- CrSi (P213): PBE net magnetic moment μ 0.24 μB/atom
- tetragonal Na5PF2 (#123), under an applied pressure of 6 GPa: r2SCAN+D3(BJ) unit-cell parameter a 4.326 angstrom, c 6.879 angstrom, calculated density 2.373 g/cm^3, mean nearest-neighbour distance 2.262 angstrom, shortest Na–neighbor distance in the first coordination shell 2.169 angstrom, longest Na bond length in the first coordination shell 2.194 angstrom